Relaxed structures from a DFT study of the reaction O-Sn(tBu)(NMe2)2* + H2O → O-Sn(tBu)(NMe2)(OH)* + HNMe2 (co-reactant's ligand exchange; following O-H* + Sn(tBu)(NMe2)3 → O-Sn(tBu)(NMe2)2* + HNMe2; the grafted Sn is bonded to one O and one OH of the surface) on hydroxylated β-Ga2O3(010), with 5.8 terminal OH and 5.8 bridging OH per nm²

They can include metastable forms and reference structures, such as a clean host or a free molecule. Learned potentials proposed many of the starting structures, and made any amorphous part.

A slab (C8Ga48H52N2O88Sn), relaxed in r2SCAN+rVV10 with the first 64 atoms held:
199
Lattice="11.595 0 0 -2.9132 11.8541 0 0 0 30" pbc="T T F"
H 0.086 2.013 6
H 5.876 2.017 6.003
H 3.481 5.823 6.08
H 9.279 5.826 6.08
H 0.776 6.104 6.14
H 6.575 6.106 6.142
H 3.143 9.469 6.338
H 8.938 9.467 6.337
O 2.661 6.245 6.366
O 8.458 6.245 6.366
O -0.102 5.953 6.536
O 5.697 5.956 6.538
O 8.56 10.249 6.75
O 2.764 10.25 6.752
O -0.211 1.915 6.909
O 5.583 1.913 6.912
H -0.789 7.461 7.334
H 5.008 7.463 7.335
H 4.661 0.448 7.402
H 10.461 0.448 7.402
H -1.98 11.414 7.382
H 3.818 11.414 7.382
H 4.384 3.201 7.571
H 10.173 3.206 7.567
Ga 0.117 4.928 8.009
Ga 5.914 4.929 8.009
Ga 2.827 6.977 7.999
Ga 8.624 6.977 8
O 1.466 0.061 8.066
O 7.262 0.062 8.067
O -1.32 7.886 8.054
O 4.476 7.888 8.054
O 1.3 11.826 8.138
O 7.098 11.827 8.137
O 1.547 3.789 8.156
O 7.344 3.789 8.156
O 4.306 3.982 8.152
O 10.102 3.982 8.155
O 1.374 8.075 8.206
O 7.172 8.075 8.206
Ga 1.709 9.922 8.244
Ga 7.506 9.922 8.244
Ga 1.116 1.959 8.26
Ga 6.912 1.959 8.261
Ga 2.921 4.041 9.534
Ga 8.717 4.042 9.535
Ga 4.236 1.048 9.644
Ga 10.034 1.049 9.644
O 2.686 2.036 9.598
O 8.483 2.036 9.598
O 0.06 5.902 9.586
O 5.857 5.903 9.587
O 2.857 5.961 9.554
O 8.654 5.961 9.554
Ga -0.03 7.827 9.558
Ga 5.768 7.827 9.558
O 0.17 9.834 9.603
O 5.967 9.835 9.604
Ga -1.381 10.825 9.586
Ga 4.416 10.825 9.586
O 2.834 9.941 9.747
O 8.632 9.941 9.747
O 0.026 1.931 9.768
O 5.823 1.93 9.769
O 9.944 3.98 11.046
O -1.293 7.886 11.038
O 4.505 7.877 11.041
O 7.334 3.845 11.13
O 1.543 3.853 11.137
O 4.152 3.981 11.053
Ga -0.039 4.839 11.072
Ga 5.764 4.845 11.077
Ga 2.895 7.004 11.066
Ga 8.698 7.005 11.071
O 1.331 8.019 11.137
O 7.125 8.009 11.142
O 10.077 0.04 11.181
O 4.272 0.05 11.188
Ga 1.33 1.875 11.217
Ga 7.126 1.868 11.228
Ga 1.552 9.995 11.209
Ga 7.345 9.986 11.214
O -1.406 11.818 11.151
O 4.396 11.811 11.163
Ga 2.99 4.049 12.57
Ga 8.772 4.04 12.563
O 0.051 5.909 12.569
O 5.838 5.891 12.593
O 2.814 5.965 12.586
O 8.611 5.961 12.584
Ga -0.13 7.825 12.565
Ga 5.669 7.807 12.567
O 0.089 9.812 12.644
Ga 4.347 1.062 12.733
Ga 10.153 1.069 12.712
O 0.173 1.929 12.739
O 2.775 2.066 12.657
O 8.572 2.052 12.65
O 5.893 9.789 12.657
O 8.507 9.917 12.749
O 2.709 9.95 12.741
Ga -1.488 10.809 12.697
Ga 4.327 10.813 12.722
O 5.968 1.918 12.764
O 4.27 3.998 14.035
O 10.096 4.009 13.978
O -1.431 7.856 14.015
O 4.388 7.858 14.018
O 7.446 3.916 14.145
Ga 0.076 4.908 14.095
Ga 5.872 4.858 14.112
Ga 8.598 6.934 14.138
Ga 2.785 6.999 14.105
O 1.22 7.965 14.135
O 10.085 0.008 14.215
Ga 1.423 1.899 14.249
O 1.625 3.911 14.191
O 7.048 7.932 14.193
Ga 7.245 9.94 14.237
Ga 1.434 9.971 14.218
O -1.434 11.831 14.236
O 4.281 0.047 14.265
Ga 7.203 1.907 14.278
O 4.396 11.819 14.285
Ga 3.158 4.021 15.54
Ga 9.05 3.994 15.527
Ga 5.493 7.821 15.535
Ga -0.325 7.857 15.529
O 2.81 2.153 15.623
O 8.607 2.173 15.602
O 5.857 5.915 15.64
O 0.086 5.975 15.614
O 2.805 5.952 15.636
O 0.037 9.697 15.601
O 5.854 9.669 15.61
O 0.067 1.93 15.678
O 5.904 2.01 15.736
O 8.658 5.872 15.681
O 2.763 9.838 15.688
Ga 10.033 1.008 15.757
Ga 4.294 1.088 15.812
O 8.542 9.96 15.79
Ga -1.381 10.844 15.793
Ga 4.421 10.775 15.809
H -0.139 2.798 16.124
H 5.327 5.452 16.336
H 3.337 6.45 16.318
H -0.325 5.457 16.351
H 9.183 6.389 16.365
H 2.216 10.214 16.411
H 7.983 10.311 16.514
H 6.358 2.06 16.669
O 10.44 3.999 16.797
O 4.228 4.186 17.05
O -1.407 7.545 17.01
O 4.437 7.53 17.041
O 9.744 0.075 17.245
H 1.485 0.8 17.225
H 6.699 4.165 17.232
O 1.544 11.834 17.248
H -1.869 8.32 17.342
H 4.03 8.325 17.398
O -1.179 11.73 17.353
O 4.174 11.434 17.497
H 10.234 3.477 17.636
H 3.218 11.636 17.622
H 0.642 11.679 17.596
H 3.813 4.695 17.753
H 8.33 3.919 17.909
C 7.267 3.74 18.064
N 6.971 2.312 18.204
H -0.049 1.121 18.482
Sn 8.549 0.939 18.607
H 4.969 2.657 18.756
H 0.504 2.773 18.845
N 10.012 2.447 19.03
H 6.989 4.314 18.956
H 5.987 9.721 18.97
C -0.204 1.98 19.133
C 5.85 2.135 19.139
H 5.589 1.082 19.237
H 7.437 10.488 19.623
H 3.65 10.488 19.795
H 10.203 4.351 19.94
C 6.408 10.202 19.856
H 6.076 2.534 20.14
C 9.719 3.379 20.114
H 0.061 1.677 20.157
H 8.647 3.559 20.204
C 5.568 11.397 20.308
H 6.438 9.457 20.663
C 4.156 10.936 20.651
H 3.536 11.75 21.032
H 10.076 3.007 21.085
H 10.138 0.536 21.329
H 4.213 10.173 21.439
C 9.117 0.205 21.526
H 8.542 1.067 21.872
H 6.246 11.339 22.353

A slab (C8Ga48H54N2O89Sn), relaxed in r2SCAN+rVV10 with the first 64 atoms held:
202
Lattice="11.595 0 0 -2.9132 11.8541 0 0 0 30" pbc="T T F"
H 0.086 2.013 6
H 5.876 2.017 6.003
H 3.481 5.823 6.08
H 9.279 5.826 6.08
H 0.776 6.104 6.14
H 6.575 6.106 6.142
H 3.143 9.469 6.338
H 8.938 9.467 6.337
O 2.661 6.245 6.366
O 8.458 6.245 6.366
O -0.102 5.953 6.536
O 5.697 5.956 6.538
O 8.56 10.249 6.75
O 2.764 10.25 6.752
O -0.211 1.915 6.909
O 5.583 1.913 6.912
H -0.789 7.461 7.334
H 5.008 7.463 7.335
H 4.661 0.448 7.402
H 10.461 0.448 7.402
H -1.98 11.414 7.382
H 3.818 11.414 7.382
H 4.384 3.201 7.571
H 10.173 3.206 7.567
Ga 0.117 4.928 8.009
Ga 5.914 4.929 8.009
Ga 2.827 6.977 7.999
Ga 8.624 6.977 8
O 1.466 0.061 8.066
O 7.262 0.062 8.067
O -1.32 7.886 8.054
O 4.476 7.888 8.054
O 1.3 11.826 8.138
O 7.098 11.827 8.137
O 1.547 3.789 8.156
O 7.344 3.789 8.156
O 4.306 3.982 8.152
O 10.102 3.982 8.155
O 1.374 8.075 8.206
O 7.172 8.075 8.206
Ga 1.709 9.922 8.244
Ga 7.506 9.922 8.244
Ga 1.116 1.959 8.26
Ga 6.912 1.959 8.261
Ga 2.921 4.041 9.534
Ga 8.717 4.042 9.535
Ga 4.236 1.048 9.644
Ga 10.034 1.049 9.644
O 2.686 2.036 9.598
O 8.483 2.036 9.598
O 0.06 5.902 9.586
O 5.857 5.903 9.587
O 2.857 5.961 9.554
O 8.654 5.961 9.554
Ga -0.03 7.827 9.558
Ga 5.768 7.827 9.558
O 0.17 9.834 9.603
O 5.967 9.835 9.604
Ga -1.381 10.825 9.586
Ga 4.416 10.825 9.586
O 2.834 9.941 9.747
O 8.632 9.941 9.747
O 0.026 1.931 9.768
O 5.823 1.93 9.769
O 9.943 3.981 11.046
O 4.507 7.879 11.043
O 7.334 3.846 11.128
O 1.545 3.856 11.132
O 4.155 3.978 11.052
Ga -0.04 4.841 11.074
Ga 5.764 4.845 11.075
Ga 2.893 7.012 11.059
Ga 8.705 7.003 11.076
O -1.285 7.881 11.053
O 1.331 8.018 11.136
O 7.128 8.008 11.145
O 4.269 0.048 11.185
O 10.079 0.038 11.18
Ga 1.328 1.878 11.213
Ga 7.125 1.867 11.226
Ga 1.549 9.989 11.209
Ga 7.349 9.984 11.217
O -1.41 11.82 11.151
O 4.396 11.809 11.164
O 8.566 2.046 12.645
Ga 8.769 4.041 12.563
Ga 2.987 4.051 12.562
O 0.061 5.902 12.573
O 5.84 5.892 12.592
O 2.829 5.965 12.578
O 8.616 5.964 12.591
Ga -0.13 7.82 12.603
Ga 5.678 7.807 12.563
O 0.084 9.816 12.633
Ga 4.341 1.065 12.723
Ga 10.152 1.074 12.706
O 0.163 1.949 12.727
O 2.769 2.073 12.655
O 5.894 9.787 12.661
O 2.704 9.952 12.748
Ga -1.488 10.812 12.698
Ga 4.324 10.808 12.722
O 5.962 1.916 12.759
O 8.51 9.913 12.756
O 4.261 4.003 14.034
O 10.085 3.992 13.981
O 4.409 7.855 14.031
O 7.435 3.897 14.128
Ga 5.873 4.847 14.101
Ga 0.054 4.914 14.104
Ga 2.798 7.011 14.08
O -1.378 7.824 14.072
O 1.244 7.971 14.125
O 1.454 0 14.223
O 10.075 0.016 14.209
Ga 1.405 1.913 14.238
O 1.62 3.927 14.197
Ga 8.639 6.933 14.154
O 7.077 7.937 14.21
Ga 7.247 9.95 14.241
Ga 1.396 9.971 14.207
O 4.274 0.055 14.255
Ga 7.199 1.899 14.268
O 4.379 11.81 14.29
Ga 3.143 4.014 15.529
Ga 9.03 3.989 15.526
Ga 5.548 7.816 15.527
O -0.018 9.737 15.543
O 2.794 2.152 15.621
O 8.587 2.166 15.604
O 5.852 5.899 15.627
O 5.847 9.674 15.609
O 0.053 1.945 15.666
O 5.895 2.017 15.734
O 8.623 5.841 15.674
O 0.036 5.92 15.651
O 2.818 5.983 15.657
Ga -0.292 7.864 15.681
Ga 10.024 1.018 15.751
Ga 4.282 1.1 15.794
O 2.696 9.891 15.751
O 8.51 10.008 15.826
Ga 4.407 10.76 15.809
Ga -1.407 10.879 15.791
H -0.157 2.803 16.128
H 5.349 5.44 16.341
H 3.465 6.422 16.275
H -0.399 5.368 16.356
H 9.134 6.413 16.357
H 2.169 10.462 16.382
H 7.946 10.407 16.526
H 6.35 2.056 16.654
H 1.914 8.507 16.724
O 10.404 3.97 16.817
H 1.693 6.977 16.802
O -1.653 7.595 16.942
O 4.205 4.176 17.042
O 4.503 7.527 17.043
O 1.277 7.829 17.032
H 9.349 8.352 17.007
O 9.771 0.082 17.244
H 1.534 0.851 17.206
O 1.546 11.814 17.213
O -1.16 11.774 17.341
H 6.575 4.167 17.423
H 4.254 8.307 17.547
O 4.202 11.422 17.504
H 3.257 11.639 17.645
H 0.639 11.658 17.556
H 10.2 3.457 17.664
H 3.781 4.627 17.778
H 8.276 3.917 17.893
C 7.241 3.713 18.161
N 6.977 2.276 18.253
H -0.021 1.152 18.454
Sn 8.577 0.922 18.628
H 4.96 2.574 18.778
H 0.505 2.806 18.845
H 5.996 9.697 18.901
C -0.182 1.992 19.126
N 10.024 2.436 19.055
H 7.063 4.236 19.11
C 5.847 2.063 19.167
H 5.602 1.005 19.253
H 7.467 10.418 19.553
C 6.437 10.144 19.796
H 3.681 10.467 19.813
H 10.183 4.326 20
H 0.104 1.673 20.139
H 6.048 2.455 20.176
C 9.731 3.338 20.163
H 8.657 3.487 20.28
C 5.625 11.339 20.295
H 6.467 9.374 20.578
C 4.216 10.891 20.665
H 10.118 2.954 21.117
H 3.618 11.706 21.077
H 10.235 0.438 21.29
H 4.28 10.112 21.436
C 9.217 0.11 21.509
H 8.66 0.968 21.895
H 6.365 11.222 22.316

A slab (C8Ga48H54N2O89Sn), relaxed in r2SCAN+rVV10 with the first 64 atoms held:
202
Lattice="11.595 0 0 -2.9132 11.8541 0 0 0 30" pbc="T T F"
H 0.086 2.013 6
H 5.876 2.017 6.003
H 3.481 5.823 6.08
H 9.279 5.826 6.08
H 0.776 6.104 6.14
H 6.575 6.106 6.142
H 3.143 9.469 6.338
H 8.938 9.467 6.337
O 2.661 6.245 6.366
O 8.458 6.245 6.366
O -0.102 5.953 6.536
O 5.697 5.956 6.538
O 8.56 10.249 6.75
O 2.764 10.25 6.752
O -0.211 1.915 6.909
O 5.583 1.913 6.912
H -0.789 7.461 7.334
H 5.008 7.463 7.335
H 4.661 0.448 7.402
H 10.461 0.448 7.402
H -1.98 11.414 7.382
H 3.818 11.414 7.382
H 4.384 3.201 7.571
H 10.173 3.206 7.567
Ga 0.117 4.928 8.009
Ga 5.914 4.929 8.009
Ga 2.827 6.977 7.999
Ga 8.624 6.977 8
O 1.466 0.061 8.066
O 7.262 0.062 8.067
O -1.32 7.886 8.054
O 4.476 7.888 8.054
O 1.3 11.826 8.138
O 7.098 11.827 8.137
O 1.547 3.789 8.156
O 7.344 3.789 8.156
O 4.306 3.982 8.152
O 10.102 3.982 8.155
O 1.374 8.075 8.206
O 7.172 8.075 8.206
Ga 1.709 9.922 8.244
Ga 7.506 9.922 8.244
Ga 1.116 1.959 8.26
Ga 6.912 1.959 8.261
Ga 2.921 4.041 9.534
Ga 8.717 4.042 9.535
Ga 4.236 1.048 9.644
Ga 10.034 1.049 9.644
O 2.686 2.036 9.598
O 8.483 2.036 9.598
O 0.06 5.902 9.586
O 5.857 5.903 9.587
O 2.857 5.961 9.554
O 8.654 5.961 9.554
Ga -0.03 7.827 9.558
Ga 5.768 7.827 9.558
O 0.17 9.834 9.603
O 5.967 9.835 9.604
Ga -1.381 10.825 9.586
Ga 4.416 10.825 9.586
O 2.834 9.941 9.747
O 8.632 9.941 9.747
O 0.026 1.931 9.768
O 5.823 1.93 9.769
O 9.942 3.974 11.046
O -1.289 7.886 11.047
O 4.509 7.876 11.04
O 7.334 3.841 11.129
O 1.544 3.855 11.133
O 4.153 3.98 11.051
Ga -0.042 4.837 11.069
Ga 5.765 4.842 11.074
Ga 2.893 7.011 11.061
Ga 8.705 7.002 11.074
O 1.329 8.019 11.137
O 7.131 8.008 11.141
O 10.079 0.041 11.18
O 4.27 0.052 11.19
Ga 1.33 1.878 11.215
Ga 7.124 1.862 11.229
Ga 1.55 9.993 11.212
Ga 7.348 9.987 11.215
O -1.408 11.821 11.151
O 4.395 11.806 11.168
Ga 8.765 4.036 12.561
Ga 2.988 4.058 12.563
O 0.045 5.903 12.565
O 5.854 5.886 12.588
O 2.813 5.973 12.582
O 8.624 5.96 12.589
Ga -0.131 7.824 12.589
Ga 5.686 7.801 12.556
O 0.089 9.816 12.639
Ga 4.341 1.064 12.733
Ga 10.154 1.077 12.706
O 0.168 1.949 12.732
O 8.564 2.044 12.652
O 2.773 2.075 12.659
O 5.895 9.786 12.657
O 8.513 9.916 12.748
O 2.703 9.951 12.743
Ga -1.483 10.813 12.698
Ga 4.325 10.809 12.734
O 5.962 1.915 12.767
O 4.257 4.03 14.029
O 10.081 3.982 13.98
O 4.422 7.821 14.014
O 7.437 3.906 14.141
Ga 0.052 4.901 14.084
Ga 5.873 4.862 14.112
Ga 8.634 6.935 14.145
Ga 2.795 7.021 14.091
O -1.393 7.843 14.058
O 1.219 7.953 14.135
O 10.084 0.016 14.206
Ga 1.412 1.913 14.245
O 1.618 3.926 14.193
O 7.075 7.927 14.193
Ga 7.254 9.947 14.232
Ga 1.418 9.978 14.227
O -1.446 11.853 14.226
O 4.283 0.052 14.27
Ga 7.192 1.892 14.278
O 4.375 11.802 14.309
Ga 3.135 4.035 15.528
Ga 9.023 3.986 15.52
Ga 5.536 7.826 15.514
O 2.801 2.168 15.624
O 8.575 2.166 15.618
O 0.03 5.915 15.625
Ga -0.263 7.863 15.611
O 0.015 9.736 15.559
O 5.883 9.673 15.596
O 2.827 9.754 15.573
O 0.045 1.936 15.673
O 5.871 2.051 15.735
O 5.867 5.904 15.657
O 8.643 5.858 15.68
O 2.801 6 15.666
Ga 10.011 1.009 15.75
Ga 4.275 1.075 15.813
O 8.538 9.975 15.807
Ga 4.422 10.734 15.834
Ga -1.388 10.868 15.787
H -0.155 2.793 16.134
H -0.404 5.371 16.334
H 5.305 5.441 16.331
H 3.451 6.441 16.287
H 9.175 6.389 16.357
H 2.469 9.391 16.397
H 7.968 10.357 16.508
H 6.325 2.05 16.647
O 10.386 3.98 16.826
H 1.697 6.95 16.933
O -1.536 7.606 16.987
O 4.373 7.698 16.976
H 9.448 8.349 17.049
O 4.127 4.354 17.06
O 1.238 7.787 17.144
O 9.707 0.053 17.221
H 1.503 0.832 17.21
O -1.191 11.756 17.345
O 4.449 0.201 17.381
H 4.495 3.552 17.441
H 6.65 4.192 17.372
O 4.112 11.459 17.474
H 3.141 11.635 17.577
H 10.182 3.447 17.657
H 0.647 11.758 17.654
H 4.783 7.417 17.799
H 8.303 3.909 17.944
H 0.662 7.622 17.904
C 7.251 3.736 18.166
N 6.946 2.311 18.297
H -0.075 1.087 18.445
Sn 8.511 0.893 18.599
H 0.468 2.736 18.832
H 5.809 9.662 18.806
N 9.982 2.387 19.047
H 4.987 2.678 19.045
C -0.229 1.931 19.115
H 7.039 4.297 19.086
C 5.898 2.122 19.304
H 5.606 1.076 19.368
H 7.33 10.31 19.426
C 6.299 10.068 19.694
H 3.564 10.495 19.781
H 10.167 4.262 20.019
H 0.056 1.61 20.128
C 9.698 3.277 20.165
C 5.546 11.281 20.243
H 6.203 2.473 20.302
H 8.626 3.442 20.279
H 6.324 9.283 20.463
C 4.132 10.87 20.635
H 10.075 2.876 21.116
H 3.575 11.689 21.092
H 10.214 0.293 21.217
H 4.189 10.062 21.377
C 6.277 11.851 21.454
H 8.675 0.865 21.872
H 6.329 11.09 22.244

A slab (C8Ga48H54N2O89Sn), relaxed in r2SCAN+rVV10 with the first 64 atoms held:
202
Lattice="11.595 0 0 -2.9132 11.8541 0 0 0 30" pbc="T T F"
H 0.086 2.013 6
H 5.876 2.017 6.003
H 3.481 5.823 6.08
H 9.279 5.826 6.08
H 0.776 6.104 6.14
H 6.575 6.106 6.142
H 3.143 9.469 6.338
H 8.938 9.467 6.337
O 2.661 6.245 6.366
O 8.458 6.245 6.366
O -0.102 5.953 6.536
O 5.697 5.956 6.538
O 8.56 10.249 6.75
O 2.764 10.25 6.752
O -0.211 1.915 6.909
O 5.583 1.913 6.912
H -0.789 7.461 7.334
H 5.008 7.463 7.335
H 4.661 0.448 7.402
H 10.461 0.448 7.402
H -1.98 11.414 7.382
H 3.818 11.414 7.382
H 4.384 3.201 7.571
H 10.173 3.206 7.567
Ga 0.117 4.928 8.009
Ga 5.914 4.929 8.009
Ga 2.827 6.977 7.999
Ga 8.624 6.977 8
O 1.466 0.061 8.066
O 7.262 0.062 8.067
O -1.32 7.886 8.054
O 4.476 7.888 8.054
O 1.3 11.826 8.138
O 7.098 11.827 8.137
O 1.547 3.789 8.156
O 7.344 3.789 8.156
O 4.306 3.982 8.152
O 10.102 3.982 8.155
O 1.374 8.075 8.206
O 7.172 8.075 8.206
Ga 1.709 9.922 8.244
Ga 7.506 9.922 8.244
Ga 1.116 1.959 8.26
Ga 6.912 1.959 8.261
Ga 2.921 4.041 9.534
Ga 8.717 4.042 9.535
Ga 4.236 1.048 9.644
Ga 10.034 1.049 9.644
O 2.686 2.036 9.598
O 8.483 2.036 9.598
O 0.06 5.902 9.586
O 5.857 5.903 9.587
O 2.857 5.961 9.554
O 8.654 5.961 9.554
Ga -0.03 7.827 9.558
Ga 5.768 7.827 9.558
O 0.17 9.834 9.603
O 5.967 9.835 9.604
Ga -1.381 10.825 9.586
Ga 4.416 10.825 9.586
O 2.834 9.941 9.747
O 8.632 9.941 9.747
O 0.026 1.931 9.768
O 5.823 1.93 9.769
O 4.156 3.975 11.048
O 9.943 3.98 11.048
O 4.508 7.88 11.042
O 7.333 3.845 11.132
O 1.544 3.855 11.13
Ga -0.04 4.841 11.074
Ga 5.763 4.847 11.078
Ga 2.893 7.015 11.056
Ga 8.704 7.001 11.077
O -1.286 7.879 11.053
O 1.329 8.018 11.137
O 7.129 8.009 11.143
O 4.269 0.047 11.183
O 10.079 0.039 11.18
Ga 1.328 1.878 11.214
Ga 7.126 1.866 11.227
Ga 1.548 9.988 11.209
Ga 7.349 9.985 11.216
O -1.41 11.821 11.151
O 4.396 11.809 11.166
Ga 8.768 4.04 12.565
Ga 2.988 4.052 12.558
O 0.058 5.9 12.576
O 5.841 5.895 12.594
O 2.826 5.965 12.57
O 8.617 5.963 12.594
Ga -0.136 7.819 12.604
Ga 5.68 7.81 12.562
O 0.082 9.816 12.634
Ga 4.34 1.068 12.716
Ga 10.152 1.076 12.705
O 0.164 1.948 12.728
O 8.565 2.046 12.651
O 2.769 2.073 12.655
O 5.894 9.79 12.659
O 2.704 9.952 12.745
Ga -1.487 10.816 12.701
Ga 4.322 10.813 12.729
O 5.965 1.909 12.764
O 8.511 9.916 12.755
O 4.268 4.003 14.018
O 10.083 3.988 13.985
O 4.398 7.86 14.024
O 7.43 3.896 14.14
Ga 0.053 4.908 14.105
Ga 5.873 4.86 14.11
Ga 2.791 7.008 14.074
O -1.376 7.825 14.078
O 1.238 7.968 14.126
O 1.457 0.004 14.228
O 10.078 0.017 14.209
O 4.266 0.051 14.243
Ga 1.406 1.917 14.241
O 1.619 3.919 14.19
Ga 8.64 6.936 14.156
O 7.072 7.931 14.2
Ga 7.247 9.949 14.237
Ga 1.396 9.966 14.204
Ga 7.197 1.891 14.275
O 4.377 11.802 14.305
Ga 3.148 4.024 15.519
Ga 9.022 3.99 15.526
Ga 5.528 7.818 15.516
O -0.013 9.738 15.55
O 2.806 2.164 15.638
O 8.577 2.164 15.618
O 2.817 5.963 15.624
O 5.861 9.669 15.6
Ga 10.02 1.018 15.749
O 0.053 1.946 15.67
O 8.624 5.846 15.677
O 0.037 5.913 15.653
O 5.853 5.906 15.652
Ga -0.269 7.862 15.683
O 2.687 9.897 15.727
Ga 4.273 1.072 15.78
O 5.877 2.024 15.75
O 8.512 10 15.823
Ga 4.4 10.721 15.822
Ga -1.408 10.872 15.792
H -0.157 2.803 16.132
H 5.292 5.438 16.328
H 3.434 6.415 16.267
H -0.402 5.365 16.358
H 9.146 6.418 16.354
H 2.161 10.421 16.387
H 7.946 10.402 16.519
H 6.347 2.015 16.659
O 10.39 3.97 16.823
H 1.997 8.417 16.82
H 1.647 6.921 16.915
O -1.638 7.588 16.941
O 4.323 7.697 16.948
O 4.151 4.358 17.045
H 9.369 8.348 17.007
O 1.273 7.806 17.063
O 9.784 0.079 17.244
H 1.508 0.848 17.203
O 1.54 11.846 17.242
H 6.687 4.144 17.313
O -1.166 11.776 17.338
H 4.55 3.571 17.424
O 4.198 11.464 17.481
H 0.631 11.681 17.575
H 3.249 11.659 17.632
H 10.188 3.455 17.666
H 4.703 7.462 17.799
H 8.304 3.91 17.995
C 7.245 3.712 18.152
N 6.969 2.279 18.281
H -0.026 1.162 18.471
Sn 8.574 0.902 18.617
H 5.905 9.679 18.821
H 4.963 2.568 18.943
H 0.48 2.821 18.871
H 6.957 4.276 19.048
C -0.2 1.998 19.145
N 10.002 2.426 19.068
C 5.889 2.061 19.247
H 5.642 1.003 19.326
H 7.413 10.339 19.461
C 6.382 10.086 19.717
H 3.642 10.47 19.792
H 10.144 4.311 20.025
H 0.084 1.677 20.158
C 9.692 3.32 20.178
H 6.133 2.44 20.251
H 8.616 3.465 20.283
C 5.611 11.29 20.261
H 6.406 9.299 20.483
C 4.199 10.863 20.644
H 10.07 2.932 21.135
H 3.626 11.677 21.092
H 10.261 0.326 21.244
H 4.261 10.062 21.394
C 9.24 0.017 21.476
H 8.71 0.878 21.891
H 6.385 11.11 22.265
